- A-lanthanum sesquioxide, iron replacing lanthanum (FeLa), charge 0, spin 5/2, about C3v symmetry, nucleus: La with 7 O at 2.33 to 2.74 Å, 3.36 Å from the atom with the most spin, mean of 3 alike: HSE06 hybrid DFT (remark: hardly checked against measurements for such a metal; the isotropic part lacks core polarization) principal ¹³⁹La hyperfine value (smallest in size) 4.89 MHz, principal ¹³⁹La hyperfine value (middle in size) 5.04 MHz, principal ¹³⁹La hyperfine value (largest in size) 7.02 MHz